Calculated properties

G0W0@ωB97X-D3(BJ)//ωB97X-D3(BJ) run on gaseous AlEt, name: ethylaluminium (remark: not checked against measurements) finished: binding energy of occupied level 2 (counted from the highest, with levels of like energy grouped) = 11.5 eV, binding energy of occupied level 3 (counted from the highest, with levels of like energy grouped) = 12.5 eV, binding energy of occupied level 4 (counted from the highest, with levels of like energy grouped) = 12.8 eV, binding energy of occupied level 5 (counted from the highest, with levels of like energy grouped) = 14.8 eV, binding energy of occupied level 6 (counted from the highest, with levels of like energy grouped) = 15.1 eV, binding energy of occupied level 7 (counted from the highest, with levels of like energy grouped) = 20.0 eV
G0W0@ωB97X-D3(BJ)//ωB97X-D3(BJ) run on gaseous InMe2(NH2), name: amidodimethylindium (remark: not checked against measurements) finished: binding energy of occupied level 2 (counted from the highest, with levels of like energy grouped) = 9.5 eV, binding energy of occupied level 3 (counted from the highest, with levels of like energy grouped) = 10.6 eV, binding energy of occupied level 4 (counted from the highest, with levels of like energy grouped) = 13.8 eV, binding energy of occupied level 5 (counted from the highest, with levels of like energy grouped) = 13.9 eV, binding energy of occupied level 6 (counted from the highest, with levels of like energy grouped) = 15.5 eV, binding energy of occupied level 7 (counted from the highest, with levels of like energy grouped) = 21.6 eV
G0W0@ωB97X-D3(BJ)//ωB97X-D3(BJ) run on gaseous ZnCl2(OH2), name: aquadichlorozinc (remark: not checked against measurements) finished: binding energy of occupied level 2 (counted from the highest, with levels of like energy grouped) = 11.4 eV, binding energy of occupied level 3 (counted from the highest, with levels of like energy grouped) = 11.6 eV, binding energy of occupied level 4 (counted from the highest, with levels of like energy grouped) = 12.3 eV, binding energy of occupied level 5 (counted from the highest, with levels of like energy grouped) = 12.8 eV, binding energy of occupied level 6 (counted from the highest, with levels of like energy grouped) = 14.9 eV, binding energy of occupied level 7 (counted from the highest, with levels of like energy grouped) = 16.8 eV
G0W0@ωB97X-D3(BJ)//ωB97X-D3(BJ) run on gaseous SnH(NH2)3, name: triamidohydridotin (remark: not checked against measurements) finished: binding energy of occupied level 2 (counted from the highest, with levels of like energy grouped) = 9.7 eV, binding energy of occupied level 3 (counted from the highest, with levels of like energy grouped) = 10.5 eV, binding energy of occupied level 4 (counted from the highest, with levels of like energy grouped) = 12.0 eV, binding energy of occupied level 5 (counted from the highest, with levels of like energy grouped) = 12.9 eV, binding energy of occupied level 6 (counted from the highest, with levels of like energy grouped) = 13.3 eV, binding energy of occupied level 7 (counted from the highest, with levels of like energy grouped) = 16.2 eV
G0W0@ωB97X-D3(BJ)//ωB97X-D3(BJ) run on gaseous AlMe2(SiCl3), name: dimethyl(trichlorosilyl)aluminium (remark: not checked against measurements) finished: binding energy of occupied level 2 (counted from the highest, with levels of like energy grouped) = 10.8 eV, binding energy of occupied level 3 (counted from the highest, with levels of like energy grouped) = 11.5 eV, binding energy of occupied level 4 (counted from the highest, with levels of like energy grouped) = 11.8 eV, binding energy of occupied level 5 (counted from the highest, with levels of like energy grouped) = 12.5 eV, binding energy of occupied level 6 (counted from the highest, with levels of like energy grouped) = 12.8 eV, binding energy of occupied level 7 (counted from the highest, with levels of like energy grouped) = 14.2 eV
G0W0@ωB97X-D3(BJ)//ωB97X-D3(BJ) run on gaseous SnCl2(OMe2), name: dichloro(dimethyl ether)tin (remark: not checked against measurements) finished: binding energy of occupied level 2 (counted from the highest, with levels of like energy grouped) = 10.7 eV, binding energy of occupied level 3 (counted from the highest, with levels of like energy grouped) = 10.9 eV, binding energy of occupied level 4 (counted from the highest, with levels of like energy grouped) = 11.2 eV, binding energy of occupied level 5 (counted from the highest, with levels of like energy grouped) = 11.5 eV, binding energy of occupied level 6 (counted from the highest, with levels of like energy grouped) = 11.9 eV, binding energy of occupied level 7 (counted from the highest, with levels of like energy grouped) = 12.3 eV
G0W0@ωB97X-D3(BJ)//ωB97X-D3(BJ) run on gaseous SnF2(OH)2, name: difluorodihydroxotin (remark: not checked against measurements) finished: binding energy of occupied level 2 (counted from the highest, with levels of like energy grouped) = 13.8 eV, binding energy of occupied level 3 (counted from the highest, with levels of like energy grouped) = 15.0 eV, binding energy of occupied level 4 (counted from the highest, with levels of like energy grouped) = 15.5 eV, binding energy of occupied level 5 (counted from the highest, with levels of like energy grouped) = 16.1 eV, binding energy of occupied level 6 (counted from the highest, with levels of like energy grouped) = 17.3 eV, binding energy of occupied level 7 (counted from the highest, with levels of like energy grouped) = 17.5 eV
G0W0@ωB97X-D3(BJ)//ωB97X-D3(BJ) run on gaseous InMe2(OAc), name: (acetato)dimethylindium (remark: not checked against measurements) finished: binding energy of occupied level 2 (counted from the highest, with levels of like energy grouped) = 10.5 eV, binding energy of occupied level 3 (counted from the highest, with levels of like energy grouped) = 10.7 eV, binding energy of occupied level 4 (counted from the highest, with levels of like energy grouped) = 11.0 eV, binding energy of occupied level 5 (counted from the highest, with levels of like energy grouped) = 13.2 eV, binding energy of occupied level 6 (counted from the highest, with levels of like energy grouped) = 13.6 eV, binding energy of occupied level 7 (counted from the highest, with levels of like energy grouped) = 14.0 eV